{"compound": "SrCaTi2O6", "space_group": "Cmcm", "method": "DFT (PBEsol)", "remark": "doubtful", "harmonic average of the effective mass of holes over crystal directions [m_0]": 1.568}
{"compound": "Nb2Ru4CuAl3", "space_group": "Amm2", "system": "+0.8% biaxial strain in the (010) plane", "method": "DFT (PBEsol)", "DOS within ~0.2 eV of EF [states/eV per atom]": 0.517, "ΔE vs. the undeformed cell [meV atom⁻¹]": 1.762, "half-trace of the in-plane stress tensor (compression negative) [GPa]": 2.556}